AlB2-type CrB2 [P6/mmm]
functional: r2SCAN
plasma energy: 4.17 eV
√⟨v_F²⟩: 3.75 ×10⁵ m/s
figure of merit ρ_0λ: 11.9 ×10⁻¹⁶ Ω m²
smallest principal plasma frequency: 3.71 eV
largest intraband plasma frequency: 4.95 eV
best-axis ρλ: 8.89 ×10⁻¹⁶ Ω m²

Rh-Ir-Zn compound Rh2IrZn9 [P-1]
functional: r2SCAN
plasma energy: 4.22 eV
√⟨v_F²⟩: 5.05 ×10⁵ m/s
figure of merit ρ_0λ: 14.8 ×10⁻¹⁶ Ω m²
smallest principal plasma frequency: 3.79 eV
largest intraband plasma frequency: 4.84 eV
best-axis ρλ: 11.5 ×10⁻¹⁶ Ω m²

strontium bismuth oxide SrBiO3 [R-3c]
functional: r2SCAN
plasma energy: 3.35 eV
√⟨v_F²⟩: 6.17 ×10⁵ m/s
figure of merit ρ_0λ: 28.9 ×10⁻¹⁶ Ω m²
smallest principal plasma frequency: 3.29 eV
largest intraband plasma frequency: 3.37 eV
best-axis ρλ: 28.5 ×10⁻¹⁶ Ω m²

yttrium vanadium antimonide YVSb3 [Pbcm]
functional: r2SCAN
plasma energy: 3.35 eV
√⟨v_F²⟩: 5.58 ×10⁵ m/s
figure of merit ρ_0λ: 31.0 ×10⁻¹⁶ Ω m²
smallest principal plasma frequency: 1.04 eV
largest intraband plasma frequency: 4.26 eV
best-axis ρλ: 20.1 ×10⁻¹⁶ Ω m²